Simulation summary

According to rev-vdW-DF2, the band of the bend of CH bonded to two C and O (2 modes per cell) at the reacting site after the step O-HfCl3* + iPrOH → O-HfCl2(OiPr)* + HCl (earlier: HfCl4 binds at O-H and loses Cl as HCl) on (101)-oriented alpha-cristobalite SiO2 with 4.9 Q3 Si-OH surface sites per nm² (supercell cross-section 1.6 nm²) (remark: not checked against measurements; the product may have lower forms) has an infrared intensity (per cell, field normal to the surface) of 0.9 km/mol.
According to DFT-PBEsol, the band of the C-N stretch of N bonded to C and Mo (mixed with the rock of CH3 bonded to C; skeletal bend at C bonded to three C and N; the lower in wavenumber of 2 such; one mode per cell) at the reacting site after the step N-H* + Mo(NtBu)2(NMe2)2 → N-Mo(NtBu)2(NMe2)* + HNMe2 on (0001) face of beta-Si3N4 carrying 6.0 NH2 sites and 6.0 NH sites per nm² (supercell cross-section 1.5 nm²) (remark: not checked against measurements; the product may have lower forms) has an infrared intensity (per cell, field normal to the surface) of 1.6 km/mol.
According to DFT-PBEsol, the band of the bend of OH bonded to Hf and two La (the highest in wavenumber of 3 such; one mode per cell) at the reacting site after the step O-H* + HfCl4 → O-HfCl3* + HCl on hydroxylated hexagonal La2O3(0001), with 10.0 OH per nm² (1.2 nm² cell) (remark: not checked against measurements; one of several forms of this termination; the product may have lower forms) has an infrared intensity (per cell, field normal to the surface) of 35 km/mol.
At the r²SCAN+rVV10 level, the band of the rock of PH2 bonded to Si (one mode per cell) at the reacting site after the step PH3(g) → PH2* + H* (at two bonded surface atoms (bare Si and bare Si)) on Si(110) slab with H atoms on the remaining surface sites (supercell cross-section 1.3 nm²) (remark: not checked against measurements; the product may have lower forms) shows an infrared intensity (per cell, field normal to the surface) of 0.1 km/mol.
According to DFT-PBEsol, the band of the bend of NH bonded to three Ga (the lower in wavenumber of 2 such; one mode per cell) at the reacting site before the step N-H* + HfCl4 → N-HfCl3* + HCl on GaN(10-10) fully covered with Ga–NH2 and N–H groups (one adsorbate per top-layer Ga or N) (supercell cross-section 1.0 nm²) (remark: not checked against measurements) has an infrared intensity (per cell, field normal to the surface) of 0.1 km/mol.
According to r²SCAN+rVV10, the band of the Al-O stretch of OH bonded to two Al and Mo (mixed with the Al-O stretch of O bonded to two Al and Mo; one mode per cell) at the reacting site after the step O-H* + O-MoF5* → (O)2MoF4* + HF (earlier: MoF6 binds at O-H and loses F as HF) on α-Al2O3(0001) (hydroxylated, bridging OH: 15.3 nm⁻²) (supercell cross-section 1.4 nm²) (remark: not checked against measurements; the product may have lower forms; less sure, as it couples to atoms that were held) has an infrared intensity (per cell, field normal to the surface) of 5.1 km/mol.
According to r²SCAN+rVV10, the band of the torsion of OH bonded to Ga (the 2nd highest in wavenumber of 3 such; one mode per cell) at the reacting site after the step O-H* + MoO2Cl2 → O-MoO2Cl* + HCl on GaAs(110) fully covered with Ga–OH and As–H groups (one adsorbate per top-layer Ga or As) (supercell cross-section 1.4 nm²) (remark: not checked against measurements; the product may have lower forms) has an infrared intensity (per cell, field normal to the surface) of 9.9 km/mol.
At the rev-vdW-DF2 level, the band of the skeletal bend at B bonded to two F and Ir (mixed with the Ir-F stretch of F bonded to Ir; the lower in wavenumber of 2 such; one mode per cell) at the reacting site before the step F* + BF2* → BF3 (earlier: BF3 dissociates at its bond to F) on clean (111) surface of iridium (supercell cross-section 1.0 nm²) (remark: not checked against measurements) shows an infrared intensity (per cell, field normal to the surface) of 2.0 km/mol.
According to r²SCAN+rVV10, the band of the antisymmetric deformation of CH3 bonded to N (4 modes per cell) at the reacting site after the step SiMe3(NMe2) → SiMe3* + NMe2* on bare Al(111) (1.1 nm² cell) (remark: not checked against measurements; the product may have lower forms) has an infrared intensity (per cell, field normal to the surface) of 4.2 km/mol.
At the DFT-PBEsol level, the band of the antisymmetric deformation of CH3 bonded to C (2 modes per cell) at the reacting site after the step EtSH → SEt* + H* (EtSH dissociates at a bond to H) on clean (110) surface of tungsten (supercell cross-section 1.1 nm²) (remark: not checked against measurements; the product may have lower forms) shows an infrared intensity (per cell, field normal to the surface) of 4.4 km/mol.
At the DFT-PBEsol level, the band of the Ga-O stretch of OH bonded to Ga (mixed with the Sn-O stretch of O bonded to Ga, In and Sn; Ga-O stretch of O bonded to Ga, In and Sn; 2 modes per cell) at the reacting site after the step O-SnMe3* + H2O → O-SnMe2(OH)* + CH4 (earlier: SnMe4 binds at O-H and loses Me as CH4) on amorphous InGaZnO4 with 6.9 OH per nm² (1.2 nm² cell) (remark: not checked against measurements; one small patch, and a learned potential made the glass; another conformer than in r2SCAN+rVV10; the product may have lower forms; rough, from few k-points) shows an infrared intensity (per cell, summed over both in-plane directions) of 120 km/mol.
At the r²SCAN+rVV10 level, the band of the wag of CH2 bonded to C and two Mo (mixed with the wag of CH2 bonded to C and three Mo; one mode per cell) at the reacting site after the step Et* → CH2=CH2* + H* (earlier: Et is adsorbed alone) on clean (110) surface of molybdenum (supercell cross-section 1.1 nm²) (remark: not checked against measurements; the product may have lower forms) shows an infrared intensity (per cell, field normal to the surface) of 3.4 km/mol.
According to rev-vdW-DF2, the band of the skeletal bend at CH bonded to two C and Hf (the lower in wavenumber of 2 such; 4 modes per cell) at the reacting site after the step O-H* + HfCp2Cl2 → O-Hf(C5H5)2Cl* + HCl on hydroxylated m-HfO2(-111) (2.3 terminal OH and 2.3 μ-OH per nm²) (supercell cross-section 1.3 nm²) (remark: not checked against measurements; the product may have lower forms) has an infrared intensity (per cell, field normal to the surface) of 2.9 km/mol.
At the rev-vdW-DF2 level, the band of the skeletal bend at CH bonded to two C and two Ru (mixed with the skeletal bend at CH bonded to two C and Ru; Ru-C stretch of CH bonded to two C and Ru; one mode per cell) at the reacting site before the step C5H5* → C5H4* + H* (earlier: Cp is adsorbed alone) on clean (0001) surface of ruthenium (supercell cross-section 1.0 nm²) (remark: not checked against measurements) shows an infrared intensity (per cell, field normal to the surface) of 0.0 km/mol.
According to DFT-PBEsol, the band of the torsion of CH3 bonded to N (mixed with the In-N stretch of N bonded to two C and In; skeletal bend at N bonded to two C and In; one mode per cell) at the reacting site after the step SiMe3(NMe2) → SiMe3* + NMe2* on bare InAs(110) surface (supercell cross-section 1.6 nm²) (remark: not checked against measurements; the product may have lower forms; rough, from few k-points) has an infrared intensity (per cell, summed over both in-plane directions) of 6.5 km/mol.
At the rev-vdW-DF2 level, the band of the antisymmetric C-H stretch of CH3 bonded to Si (2 modes per cell) at the reacting site after the step SiH3CH3(g) → SiH2CH3* + H* (at the two atoms of one dimer (bare Si and bare Si)) on clean Si0.25Ge0.75(001)-2×1 (2.5 nm² cell) (remark: not checked against measurements; the product may have lower forms) shows an infrared intensity (per cell, field normal to the surface) of 3.6 km/mol.